First-principles data

Q: What does r2SCAN+rVV10 give for CrAsS3 (space group Pnma)?
A: The shear elastic modulus is 24.3 GPa, the Young's modulus is 59.8 GPa, the Poisson's ratio is 0.23, the mass per unit volume is 3.81 g/cc, the inverse volume compressibility is 32.0 GPa and the A^U is 1.8.

Q: What does r2SCAN+rVV10 give for SrRh4Bi12 (space group Im-3)?
A: The shear elastic modulus is 36.3 GPa, the Young's modulus is 94.8 GPa, the Poisson's ratio is 0.30, the mass per unit volume is 10.8 g/cc, the inverse volume compressibility is 80.8 GPa and the A^U is 0.58.